Computed values

| compound | symmetry | theory | spin magnetic moment μ<sub>S</sub> on the europium atom [μ_B] | experiment |
|---|---|---|---|---|
| tetragonal ZnEu<sub>2</sub>Ge<sub>2</sub>OS<sub>6</sub> | P-42<sub>1</sub>m, No. 113 | PBE | 6.71 | - |
| rock-salt EuSe | - | PBEsol | 6.71 | ordered moment = 6.96 μB (NaCl type, for Eu, extrapolated to 0 K) |
| tetragonal EuSe<sub>2</sub> | I4/mcm, No. 140 | HSE06 | 6.93 | - |
| EuAuSb | P63/mmc | r2SCANh | 6.95 | - |